Computed values

compound & case & method & remark & result \\
\hline
bare Mo(110) & reaction C4H9S* + H2O → BuSH + OH* at a full inhibitor layer of butanethiol (bound by BuSH → C4H9S* + ½ H2; 5.9 per nm²), 1.54 nm² cell & optB88-vdW//r2SCAN+rVV10 & r2SCAN+rVV10 missed its lab check on layers' densities and losses & reaction energy to the adsorbed products, relative to the separated reactants 0.27 eV; overall reaction energy, separated reactants to separated products 1.65 eV; reaction energy for desorption of the gaseous product 1.38 eV \\
Cu2O(100) with 5.6 bridging OH per nm² (a model of copper's native oxide) & reaction TiCl4 → TiCl3* + Cl* (with one of the surface's OH pulled off it and onto the Ti, so that the unit has no bond to the surface), 1.43 nm² cell & r2SCAN+rVV10 & not checked against measurements; a product has no bond to the surface, and might desorb & reaction energy to the adsorbed products, relative to the separated reactants -1.66 eV \\
F-terminated β-Ga$_2$O$_3$(010) (11.6 F/nm²) & ligand transfer F* + Sn(acac)2 → acac* + SnF(acac), which hands acac to a top Ga atom (originally bonded to 3 F and 2 O), surface unit cell of 1.37 nm² & ωB97M-V//r2SCAN+rVV10 & not checked against measurements; the surface is metastable, as it has a lower form & overall reaction energy, separated reactants to separated products -1.12 eV; ΔE$_{rxn}$ (separated reactants → separated products, lowest-energy surface configuration found) -1.27 eV \\
the reaction Al(dmap)I2* → AlI2* + dmap* on Al/Ni-terminated NiAl(110) & dmap: 1-dimethylamino-2-propoxide & RPBE//rev-vdW-DF2 & this method puts whole depositions too far uphill; a bond is so stretched that an adsorbate may be little more than its pieces & reaction energy with each species adsorbed separately 0.26 eV \\
reaction CH2OH* → CH2* + OH* on Si/Ti-terminated C54-TiSi2(131) (axes a < b < c) & - & optB88-vdW//rev-vdW-DF2 & not checked against measurements & reaction energy with each species adsorbed separately -1.61 eV \\
loss of one H atom from adsorbed CH$_3$NH$_2$ to the surface, forming CH$_3$NH* and H*, on Al-terminated Al$_3$Ti(110) & - & rev-vdW-DF2 & not checked against measurements & reaction energy with each species adsorbed separately -0.30 eV \\
clean Ru(0001) & reaction C4H7O2* → C4H7O* + O* at a full inhibitor layer of butanoic acid (bound by nPrCOOH → C4H7O2* + ½ H2; 6.3 per nm²), 1.57 nm² surface unit cell & optB88-vdW//r2SCAN+rVV10 & r2SCAN+rVV10 missed its lab check on layers' densities and losses; the products may lie far above their lowest places & reaction energy with products adsorbed 1.03 eV \\
reaction NiCl2* + Si* → NiCl* + SiCl* on Ni/Si-terminated NiSi(111) & - & optB88-vdW//rev-vdW-DF2 & this method puts whole depositions too far uphill & reaction energy with each species adsorbed separately -0.39 eV \\
reaction Ni(tmeda)Cl2* + Si(CH3)3* → Ni(tmeda)Cl* + SiCl(CH3)3* on Ni(111) & tmeda: tetramethylethylenediamine & optB88-vdW//rev-vdW-DF2 & this method puts whole depositions too far uphill & reaction energy with each species adsorbed separately -0.45 eV \\
fluorinated α-Al$_2$O$_3$ (0001) surface with an F coverage of 15.3 nm⁻² & ligand transfer F* + SiCl4 → Cl* + SiFCl3, which hands Cl to a top Al atom (originally bonded to 3 O and 3 F; already with 1 Cl in place of as many F), surface unit cell of 1.37 nm² & ωB97M-V//r2SCAN+rVV10 & not checked against measurements; a surface atom is also pulled from its site; the product has a lower form & overall reaction energy, separated reactants to separated products 1.93 eV; desorption energy of the gaseous reaction product 0.45 eV \\
reaction Hf(N(CH3)2)2(NH2)* → Hf(N(CH3)2)2(NH)* + H* on Hf/N-terminated HfN(100) & - & RPBE//rev-vdW-DF2 & this method puts whole depositions too far uphill; the program warned about an electronic state & reaction energy with each species adsorbed separately -0.70 eV \\
Ti(0001) with 5.1 Cl per nm² on its terrace & etch step *TiCl + *Cl → TiCl2(g) (the Ti is an adatom, and takes Cl from the terrace), 1.19 nm² cell & RPBE//r2SCAN+rVV10 & not checked against measurements; its electronic state is in doubt; r2SCAN+rVV10's magnetism here may be an artefact; the open-shell product is less sure & reaction energy including product desorption 3.40 eV; desorption energy of the gaseous reaction product 3.57 eV; E$_{des}$ (from the most stable adsorbed form found) 3.67 eV \\